First-principles data

With transition-state theory on r²SCAN+rVV10 (no better than guessing on published processes), we obtain for the initial uptake of isopropoxodimethylaluminium after the inhibitor acetylacetone (enol) (100 Pa; a full layer wherever it stays) on bare Cu(111) versus amorphous SiO2 with 4.1 OH per nm² (precursor at 10 Pa) (remark: this method missed its lab check on sticking probabilities; first steps on ideal surfaces, not a film's selectivity; one patch of a glass that a learned potential made; the limits are for a further step that takes 1 s or no time; the reference surface relaxed to a lower form; the slab has a lower form; this approach missed its lab check on selectivity; uptake on Cu(111) is rough; uptake on SiO2 may be too high) a lower limit of log10 of the uptake rate on Cu(111) over that on SiO2 (150 °C) of -4.6, a lower limit of log10 of the uptake rate on Cu(111) over that on SiO2 (250 °C) of -5.1, a lower limit of log10 of the uptake rate on Cu(111) over that on SiO2 (350 °C) of -7.0, a upper limit of log10 of the uptake rate on Cu(111) over that on SiO2 (150 °C) of 0.0, a upper limit of log10 of the uptake rate on Cu(111) over that on SiO2 (250 °C) of 0.0 and a upper limit of log10 of the uptake rate on Cu(111) over that on SiO2 (350 °C) of 0.0.